Calculated properties

Q: What does r2SCAN give for Ru (hcp) bicrystal with a (33-62) symmetric tilt boundary, rotation axis [1-100] (remark: not checked against measurements)?
A: The separation energy is 5.23 J/m².

Task: estimate the r2SCAN result for the Σ97 (978)[11-2] symmetric tilt grain boundary in bcc Ta (remark: not checked against measurements; may depend on the cell's size).
Answer: separation energy 4.47 J/m²

Q: What does PBEsol give for the bcc W(001)/W(001) interface with 8.3 × 10¹⁴ O atoms/cm² between the two sides (listed from the bottom up, close-packed rows parallel) (remark: the same calculation in r2SCAN missed its lab check; an idealized interface; the parted faces rebuild; a lower structure may exist)?
A: The W_sep at the weakest cut is 4.41 J/m².

Q: What does PBEsol give for the Σ67 [1-10](337) STGB in fcc Rh (remark: not checked against measurements; a lower structure may exist; the work of separation may be too high; may not be converged)?
A: The separation energy is 4.49 J/m².

Q: What does RPBE give for the Ir-Ir contact between fcc (111) faces with interfacial Si at 3.5 at/nm² (listed from the bottom up, close-packed rows parallel, the two leads aligned) (remark: the same calculation in r2SCAN missed its lab check; an idealized interface; the parted faces rebuild)?
A: The W_sep at the weakest cut is 3.75 J/m².

Q: What does PBEsol give for the asymmetric Σ3 [1-10] tilt boundary joining the (110) and (114) planes of two body-centred cubic molybdenum grains (remark: not checked against measurements)?
A: The separation energy is 4.93 J/m².

Q: What does RPBE give for the Σ29 (423)[11-2] symmetric tilt grain boundary in fluorite NiSi2 (remark: not checked against measurements)?
A: The separation energy is 1.18 J/m².

Task: estimate the RPBE result for the Σ25 (534)[11-2] symmetric tilt grain boundary in rock-salt TiN (remark: not checked against measurements).
Answer: separation energy 2.50 J/m²

Q: What does RPBE give for a pair of C40-VSi2(0001) leads joined through 7 × 10¹⁴ atoms cm⁻² of fluorine (listed from the bottom up, close-packed rows parallel) (remark: the same calculation in r2SCAN missed its lab check; an idealized interface; a lower structure may exist)?
A: The W_sep at the weakest cut is 0.89 J/m².

Task: estimate the r2SCAN result for the (-102)-oriented twin boundary within monoclinic ZrO2 (remark: not checked against measurements; the cut leaves faces that lie above the crystal's plain ones).
Answer: separation energy 2.59 J/m²

Task: estimate the PBEsol result for the asymmetric Σ3 [1-10] tilt boundary joining the (774) and (558) planes of two body-centred cubic niobium grains (remark: not checked against measurements; the work of separation may be too high; may not be converged; may depend on the cell's size).
Answer: separation energy 3.98 J/m²

Q: What does RPBE give for CsCl-type NiAl with a Σ33 (225)[1-10] symmetric tilt grain boundary (remark: not checked against measurements; a lower structure may exist; may depend on the cell's size)?
A: The separation energy is 2.90 J/m².

Task: estimate the r2SCAN result for the Σ9(771)/(-5-57)[1-10] asymmetric tilt grain boundary of fcc silver (remark: not checked against measurements; a lower structure may exist).
Answer: separation energy 1.60 J/m²

Task: estimate the PBEsol result for the Σ11 (554)/(-1-18) ATGB (tilt axis [1-10]) in fcc-Al (remark: not checked against measurements).
Answer: separation energy 1.77 J/m²

Task: estimate the PBEsol result for the Σ9 (771)/(-5-57)[1-10] asymmetric tilt grain boundary in diamond-cubic C (remark: not checked against measurements; a lower structure may exist).
Answer: separation energy 7.61 J/m²

Q: What does RPBE give for MoSi2 (C11b), (113)[1-10] symmetric tilt grain boundary (remark: not checked against measurements)?
A: The separation energy is 2.72 J/m².